compound & case & functional & remark & result \\
\hline
clean tungsten (110) surface & reaction [C6H5N]H* + SiH3(NSi2H6) → [C6H5N]SiH3* + disilazane at a full inhibitor layer of aniline (bound by aniline → C6H6N* + ½ H2; 2.7 per nm²), 1.48 nm² surface unit cell, gas-phase pressure of 10 Pa & transition-state theory on rev-vdW-DF2//r²SCAN+rVV10 & not checked against measurements; from a constrained structure, not a true saddle; with estimated vibrations & log10 of the surface reaction rate constant relative to the adsorbed state, k in s⁻¹, T = 250 °C 4.5 \\
α-cristobalite SiO2(101) with 4.9 OCH3 per nm² & reaction SiMe3(NMe2) → SiMe3* + NMe2* (opening one of the surface's Si-O bonds; SiMe3(NMe2) = (dimethylamino)trimethylsilane), 1.63 nm² cell, gas at 10 Pa & transition-state theory on ωB97M-V//r²SCAN+rVV10 & r2SCAN+rVV10 missed its lab check on sticking probabilities; a higher saddle may lie on the way; a lower, reacted state exists; an unconfirmed saddle; from a constrained structure, not a true saddle; with estimated vibrations & log10 of the surface reaction rate constant relative to the adsorbed state, k in s⁻¹, T = 250 °C -19.4 \\
clean ruthenium (10$\bar{1}$0) surface & reaction [C6H5N]H* + Ru(EtCp)2 → [C6H5N]Ru(EtCp)* + EtCpH (Ru(EtCp)2 = bis(ethylcyclopentadienyl)ruthenium) at a full inhibitor layer of aniline (bound by aniline → C6H6N* + ½ H2; 3.3 per nm²), 0.92 nm² surface unit cell, gas-phase pressure of 10 Pa & transition-state theory on optB88-vdW//r²SCAN+rVV10 & not checked against measurements; a spectator ligand has slipped on or left its metal; an unconfirmed saddle; crowded by its periodic images; its electronic state is in doubt; r2SCAN+rVV10's magnetism here may be an artefact; with estimated vibrations & log10 of the surface reaction rate constant relative to the adsorbed state, k in s⁻¹, T = 250 °C -15.3 \\
CpCo(CO)2-exposed amorphous Al$_2$O$_3$ (7.2 OH·nm⁻²) carrying O-Co(CO)$_2$* from reaction with O-H*, with CpH released & reaction Co(CO)2* + H2 → CoH(CO)2* + H* (with that H on an atom that held the fragment), 1.11 nm² surface unit cell, gas-phase pressure of 10 Pa & transition-state theory on ωB97M-V//r²SCAN+rVV10 & not checked against measurements; one patch of a glass that a learned potential made; the slab has a lower form; with estimated vibrations & log10 of the surface reaction rate constant relative to the adsorbed state, k in s⁻¹, T = 250 °C 2.4 \\
a-HfO$_2$ slab with 6.7 surface OH per nm² & reaction C6H15Si* + H2O → C6H16OSi + H* at a full inhibitor layer of butyl(dimethylamino)dimethylsilane (bound by SiMe2(nBu)(NMe2) + H* → SiC6H15* + C2H7N; 2.5 per nm²), 1.19 nm² surface unit cell, gas-phase pressure of 10 Pa & transition-state theory on ωB97M-V//r²SCAN+rVV10 & r2SCAN+rVV10 missed its lab check on layers' densities and losses; one patch of a glass that a learned potential made; the saddle may be that of another motion; with estimated vibrations & log10 of the surface reaction rate constant relative to the adsorbed state, k in s⁻¹, T = 250 °C 1.7 \\
amorphous TiO2 with 4.1 OH per nm², carrying the product of O-H* + MoO2(acac)2 → O-MoO2(acac)* + Hacac & reaction MoO2(acac)* + H2 → (MoO2(acac)·H2)* (with its H-H bond parted), 1.46 nm² cell, gas at 10 Pa & transition-state theory on optB88-vdW//r²SCAN+rVV10 & not checked against measurements; one patch of a glass that a learned potential made; the precursor's own reaction is doubtful; with estimated vibrations & log10 of the surface reaction rate constant relative to the adsorbed state, k in s⁻¹, T = 250 °C -7.3 \\
clean p(2×2)-reconstructed Ge(100) surface with asymmetric dimers & reaction Si2H6 → SiH3* + SiH3*, 1.28 nm² surface unit cell, gas-phase pressure of 10 Pa & transition-state theory on HSE06-D3(BJ)//r²SCAN+rVV10 & r2SCAN+rVV10 missed its lab check on sticking probabilities; a higher saddle may lie on the way; a lower path may exist; an unconfirmed saddle; with estimated vibrations & log10 of the surface reaction rate constant relative to the adsorbed state, k in s⁻¹, T = 250 °C 3.0 \\
a-WO$_3$ surface (4.1 OH nm⁻²) representing the native oxide of tungsten & reaction O-[C5H13O2Si]* + MoO2Cl2 → O-MoOCl2(O[C5H13O2Si])* at a full inhibitor layer of trimethoxy(propyl)silane (bound by Si(nPr)(OMe)3 + H* → SiC5H13O2* + CH4O; 2.0 per nm²), less one molecule per cell,, 1.46 nm² surface unit cell, gas-phase pressure of 10 Pa & transition-state theory on HSE06-D3(BJ)//r²SCAN+rVV10 & not checked against measurements; from a constrained structure, not a true saddle; one patch of a glass that a learned potential made; with estimated vibrations & log10 of the surface reaction rate constant relative to the adsorbed state, k in s⁻¹, T = 400 °C -0.8 \\
dimerized Si(100)-(2×1) surface saturated with one H atom per dimer atom & reaction Si-H* + MoOCl4 → Si-(MoOCl4·H)*, 1.18 nm² surface unit cell, gas-phase pressure of 10 Pa & transition-state theory on HSE06-D3(BJ)//r²SCAN+rVV10 & r2SCAN+rVV10 missed its lab check on sticking probabilities; a higher saddle may lie on the way; an electron probably moves on adsorption; its electronic state is in doubt; with estimated vibrations & log10 of the surface reaction rate constant relative to the adsorbed state, k in s⁻¹, T = 250 °C 6.5 \\
clean cobalt (0001) surface & reaction [C5H14NSi]* + CoCp(CO)2 → C5H5* + [C5H14NSi]Co(CO)2* (CoCp(CO)2 = dicarbonyl(cyclopentadienyl)cobalt) at a full inhibitor layer of (dimethylamino)trimethylsilane (bound by SiMe3(NMe2) → SiC5H14N* + ½ H2; 2.0 per nm²), 1.47 nm² surface unit cell, gas-phase pressure of 10 Pa & transition-state theory on rev-vdW-DF2//r²SCAN+rVV10 & not checked against measurements; from a constrained structure, not a true saddle; with estimated vibrations & log10 of the surface reaction rate constant relative to the adsorbed state, k in s⁻¹, T = 250 °C -16.5 \\
clean TiN(100) surface & reaction SiH3(NSi2H6) → SiH2(NSi2H6)* + H*, 1.16 nm² surface unit cell, gas-phase pressure of 10 Pa & transition-state theory on rev-vdW-DF2//r²SCAN+rVV10 & this method missed its lab check on sticking probabilities & log10 of the surface reaction rate constant relative to the adsorbed state, k in s⁻¹, T = 250 °C 3.6; log10 of the fraction of impinging molecules that react at 250 °C -2.7 \\
clean molybdenum (110) surface & reaction InCp → In* + C5H5* (InCp = (cyclopentadienyl)indium) at a full inhibitor layer of (dimethylamino)trimethylsilane (bound by SiMe3(NMe2) → SiC5H14N* + ½ H2; 2.0 per nm²), 1.54 nm² surface unit cell, gas-phase pressure of 10 Pa & transition-state theory on optB88-vdW//r²SCAN+rVV10 & not checked against measurements; a higher saddle may lie on the way; from a constrained structure, not a true saddle; the inhibitors move aside, over an unknown barrier; the top may be a constrained point on the way into the layer; with estimated vibrations & log10 of the surface reaction rate constant relative to the adsorbed state, k in s⁻¹, T = 250 °C 5.5 \\
amorphous Ta2O5 with 4.7 OH per nm², carrying the product of O-H* + Mo(NtBu)2(NMe2)2 → O-Mo(NtBu)2(NMe2)* + HNMe2 & reaction Mo(NtBu)2(NMe2)* + H2 → MoH(NtBu)(NHtBu)(NMe2)*, 1.27 nm² cell, gas at 10 Pa & transition-state theory on rev-vdW-DF2//r²SCAN+rVV10 & not checked against measurements; one patch of a glass that a learned potential made; the reference surface relaxed to a lower form; the slab has a lower form; with estimated vibrations & log10 of the surface reaction rate constant relative to the adsorbed state, k in s⁻¹, T = 250 °C -3.7 \\
a-MoO$_3$ surface (4.1 OH nm⁻²) representing the native oxide of molybdenum & reaction Mo(C6H6)2 → Mo(C6H6)* + C6H6, 1.46 nm² surface unit cell, gas-phase pressure of 10 Pa & transition-state theory on rev-vdW-DF2//r²SCAN+rVV10 & this method missed its lab check on sticking probabilities; a higher saddle may lie on the way; a lower path may exist; from a constrained structure, not a true saddle; its electronic state is in doubt; one patch of a glass that a learned potential made; other bonds change too; the path was followed in a higher electronic state; with estimated vibrations & log10 of the surface reaction rate constant relative to the adsorbed state, k in s⁻¹, T = 250 °C 5.8 \\
clean copper (111) surface & reaction Hf(OiPr)4 → Hf(OiPr)3* + OiPr* (Hf(OiPr)4 = tetraisopropoxohafnium) at a full inhibitor layer of acetic acid (bound by AcOH → C2H3O2* + ½ H2; 6.7 per nm²), 1.48 nm² surface unit cell, gas-phase pressure of 10 Pa & transition-state theory on rev-vdW-DF2//r²SCAN+rVV10 & not checked against measurements; a higher saddle may lie on the way; a surface atom is drawn up, over an unknown barrier; from a constrained structure, not a true saddle; the inhibitors move aside, over an unknown barrier; with estimated vibrations & log10 of the surface reaction rate constant relative to the adsorbed state, k in s⁻¹, T = 250 °C -11.8 \\
model of the native oxide film on cobalt, wurtzite CoO(0001) with bridging OH at a surface density of 5.7 nm⁻² & reaction Ru(tmm)(CO)3 → C7H5O3Ru* + H* (by C-H scission, and then H2O leaves to the gas; Ru(tmm)(CO)3 = tricarbonyl(trimethylenemethane)ruthenium) at a full inhibitor layer of 3-hexyne (bound by hexyne + H* → C6H11*; 2.8 per nm²), less one molecule per cell,, 1.40 nm² surface unit cell, gas-phase pressure of 10 Pa & transition-state theory on rev-vdW-DF2//r²SCAN+rVV10 & not checked against measurements; from a constrained structure, not a true saddle; the highest top is that of the by-product's leaving; the true top may be higher; this method nearly closes the oxide's gap; with estimated vibrations & log10 of the surface reaction rate constant relative to the adsorbed state, k in s⁻¹, T = 250 °C -3.0 \\
bare TaN(100) (cubic, distorted) & reaction Ru(dmbd)(CO)3 → Ru(dmbd)(CO)2* + CO* (Ru(dmbd)(CO)3 = tricarbonyl(2,3-dimethylbutadiene)ruthenium), 1.54 nm² surface unit cell, gas-phase pressure of 10 Pa & transition-state theory on optB88-vdW//r²SCAN+rVV10 & r2SCAN+rVV10 missed its lab check on sticking probabilities; a lower path may exist; a structure isn't fully relaxed; an unconfirmed saddle; includes a rearrangement of the surface; its electronic state is in doubt; the adsorbed molecule has a nearly broken bond; the ideal slab's distortion is peculiar to this cell; with estimated vibrations & log10 of the surface reaction rate constant relative to the adsorbed state, k in s⁻¹, T = 250 °C 5.9 \\
Si$_{0.5}$Ge$_{0.5}$(100) terminated with OH on the Si atom and H on the Ge atom of every dimer, on alternate sides of the row & reaction HfCl4 → HfCl3* + Cl* (opening one of the surface's Si-Si bonds), 1.22 nm² surface unit cell, gas-phase pressure of 10 Pa & transition-state theory on HSE06-D3(BJ)//r²SCAN+rVV10 & r2SCAN+rVV10 missed its lab check on sticking probabilities; a lower path may exist; one random arrangement of the alloy; with estimated vibrations & log10 of the surface reaction rate constant relative to the adsorbed state, k in s⁻¹, T = 250 °C -13.4 \\
hydroxylated rutile SnO2(110), with 4.7 terminal OH and 4.7 bridging OH per nm² & reaction O-[C3H9Si]* + Ru(EtCp)2 → O-Ru(EtCp)* + [C3H9Si]EtCp (Ru(EtCp)2 = bis(ethylcyclopentadienyl)ruthenium) at a full inhibitor layer of (dimethylamino)trimethylsilane (bound by SiMe3(NMe2) + H* → SiC3H9* + C2H7N; 2.3 per nm²), 1.29 nm² cell, gas at 10 Pa & transition-state theory on HSE06-D3(BJ)//r²SCAN+rVV10 & not checked against measurements; from a constrained structure, not a true saddle; sensitive to the slab's thickness; with estimated vibrations & log10 of the surface reaction rate constant relative to the adsorbed state, k in s⁻¹, T = 250 °C -45.5 \\